DFT results

r2SCAN shifted to the HSE06 gap run on La2O2Te (#139) finished: onset of direct absorption at 1 per μm = 3.06 eV, calculated onset above band gap = 0.28 eV, onset of direct absorption at 10 per μm = 3.18 eV, direct absorption at 589 nm = 0.00 per μm, efficiency of an ideal solar cell 0.5 μm thick by direct absorption = 3.5 %
r2SCAN+rVV10 shifted to the HSE06 gap run on C11H23Cl2NSi2Ti (#2) finished: onset of direct absorption at 1 per μm = 3.42 eV, calculated onset above band gap = 0.02 eV, onset of direct absorption at 10 per μm = 3.43 eV, direct absorption at 589 nm = 0.00 per μm, efficiency of an ideal solar cell 0.5 μm thick by direct absorption = 0.9 %
r2SCAN+rVV10 shifted to the HSE06 gap run on KYCl4 (P2/c) finished: onset of direct absorption at 1 per μm = 6.33 eV, calculated onset above band gap = 0.15 eV, onset of direct absorption at 10 per μm = 6.45 eV, direct absorption at 589 nm = 0.00 per μm, efficiency of an ideal solar cell 0.5 μm thick by direct absorption = 0.0 %
r2SCAN shifted to the HSE06 gap run on K3PdIn3O8 (potassium palladium indium oxide) (#166) finished: onset of direct absorption at 1 per μm = 3.83 eV, calculated onset above band gap = 0.73 eV, onset of direct absorption at 10 per μm = 4.19 eV, direct absorption at 589 nm = 0.00 per μm, efficiency of an ideal solar cell 0.5 μm thick by direct absorption = 0.5 %
r2SCAN shifted to the HSE06 gap run on Sr3SeO6 (#9) finished: onset of direct absorption at 1 per μm = 5.11 eV, calculated onset above band gap = 0.67 eV, onset of direct absorption at 10 per μm = 5.62 eV, direct absorption at 589 nm = 0.00 per μm, efficiency of an ideal solar cell 0.5 μm thick by direct absorption = 0.0 %
r2SCAN shifted to the HSE06 gap run on La3BiO7 (lanthanum bismuth oxide) (#63) finished: onset of direct absorption at 1 per μm = 3.27 eV, calculated onset above band gap = 0.54 eV, onset of direct absorption at 10 per μm = 3.64 eV, direct absorption at 589 nm = 0.00 per μm, efficiency of an ideal solar cell 0.5 μm thick by direct absorption = 2.3 %
r2SCAN+rVV10 shifted to the HSE06 gap run on C8H21O4PS (P-1) finished: onset of direct absorption at 1 per μm = 7.95 eV, calculated onset above band gap = 0.82 eV, onset of direct absorption at 10 per μm = 8.92 eV, direct absorption at 589 nm = 0.00 per μm, efficiency of an ideal solar cell 0.5 μm thick by direct absorption = 0.0 %
r2SCAN+rVV10 shifted to the HSE06 gap run on Rb3K3HgBr8 (rubidium potassium mercury bromide) (#166) finished: onset of direct absorption at 1 per μm = 3.85 eV, calculated onset above band gap = 0.44 eV, onset of direct absorption at 10 per μm = 4.26 eV, direct absorption at 589 nm = 0.00 per μm, efficiency of an ideal solar cell 0.5 μm thick by direct absorption = 0.2 %
r2SCAN+rVV10 shifted to the HSE06 gap run on Rb2(SH)I (#11) finished: onset of direct absorption at 1 per μm = 4.60 eV, calculated onset above band gap = 0.07 eV, onset of direct absorption at 10 per μm = 5.41 eV, direct absorption at 589 nm = 0.00 per μm, efficiency of an ideal solar cell 0.5 μm thick by direct absorption = 0.0 %
r2SCAN+rVV10 shifted to the HSE06 gap run on Tl2SbF5 (#63) finished: onset of direct absorption at 1 per μm = 4.60 eV, calculated onset above band gap = 0.18 eV, onset of direct absorption at 10 per μm = 4.84 eV, direct absorption at 589 nm = 0.00 per μm, efficiency of an ideal solar cell 0.5 μm thick by direct absorption = 0.0 %
r2SCAN+rVV10 shifted to the HSE06 gap run on C18H26CuN4O4 (#2) finished: onset of direct absorption at 1 per μm = 4.59 eV, calculated onset above band gap = 0.87 eV, onset of direct absorption at 10 per μm = 5.20 eV, direct absorption at 589 nm = 0.00 per μm, efficiency of an ideal solar cell 0.5 μm thick by direct absorption = 0.1 %
r2SCAN shifted to the HSE06 gap run on Cu3Nb2O8 (copper niobium oxide) (#2) finished: onset of direct absorption at 1 per μm = 3.45 eV, calculated onset above band gap = 0.19 eV, onset of direct absorption at 10 per μm = 3.78 eV, direct absorption at 589 nm = 0.00 per μm, efficiency of an ideal solar cell 0.5 μm thick by direct absorption = 1.5 %